formula  symmetry  case  theory  remark  result
(0001)-oriented β-Si3N4 surface functionalized with chlorine at 6.0 atoms/nm² and NH at 6.0 groups/nm²  -  reaction Cl* + SiMe3(NMe2) → NMe2* + SiMe3Cl (SiMe3(NMe2) = (dimethylamino)trimethylsilane), 10 Pa gas pressure, 1.50 nm² cell  transition-state theory on optB88-vdW//r2SCAN+rVV10  not checked against measurements  log10 of the rate constant of desorption of the gaseous product in s⁻¹ (250 °C) 12.6
gas-phase dissociation InMe(NHtBu) → InMe + NHtBu  -  -  ωB97M-V//ωB97X-D3(BJ)  not checked against measurements  bond dissociation energy at 0 K 1.37 eV
SiGe (F-43m) with P on 3.12% of the Ge sites (7.3×10²⁰ cm⁻³)  -  ordered alloy, periodic array of neutral dopants, at the undoped r2SCAN lattice, no spin-orbit coupling  HSE06 on r2SCAN geometries  not checked against measurements  Fermi level above the conduction band edge (undoped host with as many electrons in jellium) 0.244 eV
gadolinium-doped ZrO2 in the polar Pca2_1 phase, Gd on 6.25% of cation sites with compensating V_O on 1.56% of O sites  -  (111) layer strained biaxially by -1%, random alloy modelled by a single Zr30Gd2O63 SQS, no domain walls, long axis as 1 and polarization direction as 3, fluorite taken as the nonpolar reference  r2SCAN+rVV10  not checked against measurements  piezoelectric constant e31 -0.22 C/m²; piezoelectric constant e32 -1.72 C/m²; piezoelectric constant e15 0.02 C/m²; piezoelectric constant e24 0.94 C/m²
InAs  F-43m  intrinsic stacking fault on (111), with 10×10²⁰ free holes per cm³  LDA on r2SCAN geometries  not checked against measurements  fault energy 34.5 mJ/m²
dissociation of adsorbed Al(CH3CH(CH2)CH3)Br2 into adsorbed AlBr2 and adsorbed CH3CH(CH2)CH3 on Al/Sc-terminated Al3Sc(111)  -  -  RPBE//rev-vdW-DF2  -  activation barrier from the adsorbed reactant 1.05 eV; energy of the transition state relative to the gas-phase reactant 0.30 eV
the reaction Rh(acac)(CO)2* → Rh(CH3C(O)CHC(CH2)O)(CO)2* + H* on Rh(111) precovered with 23.5 B per nm²  -  1.57 nm² cell, acac: acetylacetonate  r2SCAN+rVV10//rev-vdW-DF2  the same calculation in rev-vdW-DF2 missed its lab check on clean surfaces' barriers; the surface itself rearranges; the layer has a lower arrangement that the search missed; the barrier may be too high, as the path starts above the reactants' lowest state; the search may have missed a lower arrangement of the layer; the slab's lower magnetic state isn't used  activation barrier from the adsorbed reactant 2.41 eV
gaseous SnCl2Br  -  name: bromodichlorotin  ωB97M-V//ωB97X-D3(BJ)  not checked against measurements  vertical ionization energy 9.45 eV; adiabatic ionization energy 8.52 eV; vertical electron affinity 3.30 eV; adiabatic electron affinity 4.06 eV; anion vertical detachment energy 4.51 eV
clean tungsten (110) surface  -  tricarbonyl(trimethylenemethane)ruthenium adsorbed on a full inhibitor layer of butanal (bound by butanal → C4H7O* + ½ H2; 4.0 per nm²), lateral cell area: 1.48 nm²  r2SCAN+rVV10  not checked against measurements  molecular adsorption energy (negative if bound) -0.44 eV
gas-phase reaction SiMe2(NMe2)2 → SiHMe2(NMe2) + MeN=CH2  -  -  CCSD(T)//PBE0-D3(BJ)  not checked against measurements  reaction enthalpy at 298 K 157.6 kJ/mol
reactant complex of the gas-phase reaction MoF6 + cyclo[NHSiH2NHSiH2] → Mo(cyclo[NSiH2NHSiH2])F5 + HF  -  singlet; second reactant: a molecular model of a silazane ring of two Si; surface modeled: silicon nitride  PBE0-D3(BJ)//ωB97X-D3(BJ)  not checked against measurements; a structure keeps a stray imaginary mode  enthalpy at 298 K relative to the separated reactants -30.8 kJ/mol
Cl on O's site in amorphous In-Ga-Zn oxide (In:Ga:Zn = 1:3:6)  -  at an O site originally bonded to Ga at 1.83 Å, Zn at 2.04 Å, In at 2.13 Å  DD-PBE0  a learned potential made the glass; not checked against measurements; one site in one model  transition level below conduction band (+1/-1) -0.11 eV